Calculated properties

compound  symmetry  case  method  remark  site spin magnetisation (Voronoi-cell integration) [electrons]
monoclinic HfO2  P21/c  F on O's site next to Sr on Hf's site, charge 0, spin 1/2, on the O site with 3 Hf at a mean 2.08 Å, about C1 symmetry, nucleus: Hf with 7 O at 2.03 to 2.27 Å, 3.91 Å from the atom with the most spin  PBEsol on HSE06 geometries  this charge is never the stable one  0.008
4H-SiC  P6_3mc  Rh_i defect, 4H polytype, charge +1, spin 1, about C3v symmetry, nucleus: Si with 4 C at 1.79 to 2.04 Å and 1 Rh at 2.17 Å, 2.17 Å from the atom with the most spin, mean of 3 alike  DD-PBE0 on HSE06 geometries  the ground state is unsure  0.041